Simulation summary

Calculations on C15 ZrCr₂ (Fd-3m) with r2SCAN yield a density of states within about 0.2 eV of the Fermi level of 0.634 states/eV per atom.
With r2SCAN, we obtain for Sc2MnAuC (P4/mmm) (remark: not the ground state) a density of states within about 0.2 eV of the Fermi level of 0.400 states/eV per atom, a spin polarisation near the Fermi level of 21.68 % and a largest spin moment on one atom of 3.262 μB.
Calculations on tetragonal ZnCoFe₂ (P4mm) with HSE06 yield a density of states within about 0.2 eV of the Fermi level of 0.325 states/eV per atom, a spin polarisation near the Fermi level of -25.15 % and a largest spin moment on one atom of 3.050 μB.
Calculations on tetragonal CuNiTi₄ (P4/mmm) with HSE06 yield a density of states within about 0.2 eV of the Fermi level of 0.487 states/eV per atom.
Calculations on tetragonal Zn₄FeMn (P4/mmm) with PBEsol yield a density of states within about 0.2 eV of the Fermi level of 0.480 states/eV per atom, a spin polarisation near the Fermi level of -17.37 % and a largest spin moment on one atom of 2.654 μB.
Calculations on Ti4CN3 (Cmmm) with AM05 yield a density of states within about 0.2 eV of the Fermi level of 0.360 states/eV per atom.
Calculations on tetragonal AlNi₂La₂Si (P4mm) with r2SCAN yield a density of states within about 0.2 eV of the Fermi level of 0.581 states/eV per atom.
With PBEsol, we obtain for cubic ZnCo₂Cr (Fm-3m) a density of states within about 0.2 eV of the Fermi level of 1.216 states/eV per atom, a mean Fermi velocity of 1.231 10⁵ m/s, a spin polarisation near the Fermi level of 90.50 %, a shear modulus (Hill average) of 59.84 GPa, a Young's modulus (Hill average) of 165.2 GPa and an elastic constant C11 of 251.8 GPa.
With HSEsol, we obtain for tetragonal Al₂ZnPdSr (I4mm) a density of states within about 0.2 eV of the Fermi level of 0.433 states/eV per atom, a shear modulus (Hill average) of 32.14 GPa, a Young's modulus (Hill average) of 83.52 GPa, an elastic constant C11 of 109.4 GPa, an elastic constant C12 of 35.97 GPa and an elastic constant C13 of 57.62 GPa.
With TM, we obtain for AgNi4Zn5 (P4/mmm) a density of states within about 0.2 eV of the Fermi level of 0.359 states/eV per atom.
Calculations on TaTiN2 (Cmc21) (on the lattice of TaWN2) with HSEsol yield a density of states within about 0.2 eV of the Fermi level of 0.474 states/eV per atom.
With HSE06, we obtain for PtPdIn (C2/m) a density of states within about 0.2 eV of the Fermi level of 0.242 states/eV per atom.
With LAK, we obtain for orthorhombic CuIrRuTa (Pmmm) a density of states within about 0.2 eV of the Fermi level of 0.875 states/eV per atom and a mean Fermi velocity of 2.796 10⁵ m/s.
Calculations on trigonal Sn₂Cd₂CaSr (P3m1) (on the lattice of SrCaZn2Sn2) with BEEF-vdW yield a density of states within about 0.2 eV of the Fermi level of 0.118 states/eV per atom.
With rMS-RPBEl, we obtain for tetragonal Pt₃W (I4/mmm) a density of states within about 0.2 eV of the Fermi level of 0.680 states/eV per atom and a mean Fermi velocity of 4.278 10⁵ m/s.
Calculations on monoclinic Au₄SnSiBi₄ (Pm) (+0.75% biaxial strain in the (001) plane) with LDA yield a density of states within about 0.2 eV of the Fermi level of 0.476 states/eV per atom.
With r2SCAN+SOC, we obtain for tetragonal Au₂TiHf (P4mm) (at 5 GPa) a density of states within about 0.2 eV of the Fermi level of 0.479 states/eV per atom and a mean Fermi velocity of 4.543 10⁵ m/s.
Calculations on orthorhombic GaNi (Cmcm) with mBEEF yield a density of states within about 0.2 eV of the Fermi level of 0.428 states/eV per atom and a mean Fermi velocity of 6.056 10⁵ m/s.
With r2SCAN, we obtain for tetragonal AgMgBa (P4/nmm) a density of states within about 0.2 eV of the Fermi level of 0.793 states/eV per atom.
With rVV10, we obtain for trigonal MoHfS₃Te (P3m1) a density of states within about 0.2 eV of the Fermi level of 0.351 states/eV per atom, a shear modulus (Hill average) of 22.02 GPa, a Young's modulus (Hill average) of 57.28 GPa, an elastic constant C11 of 141.2 GPa, an elastic constant C12 of 55.94 GPa and an elastic constant C13 of 12.72 GPa.
Calculations on tetragonal Sn₃CuBa (I4mm) (-0.5% biaxial strain in the (100) plane) with optB88-vdW yield a density of states within about 0.2 eV of the Fermi level of 0.307 states/eV per atom, an energy relative to the unstrained cell of 0.221 meV/atom and a mean in-plane stress, positive in tension of -0.228 GPa.
Calculations on tetragonal Co₂CaSi₂ (I4/mmm) (+2.4% biaxial strain in the (001) plane, other dimensions held) with r2SCAN yield a density of states within about 0.2 eV of the Fermi level of 0.426 states/eV per atom, an energy relative to the unstrained cell of 16.77 meV/atom and a mean in-plane stress, positive in tension of 7.160 GPa.
Calculations on tetragonal Ti₃BC₃ (P4/mmm) with MS-B86bl yield a density of states within about 0.2 eV of the Fermi level of 0.240 states/eV per atom.
With optB88-vdW, we obtain for trigonal Zn₃Ir₂ (P-3m1) (remark: doubtful) a density of states within about 0.2 eV of the Fermi level of 0.592 states/eV per atom.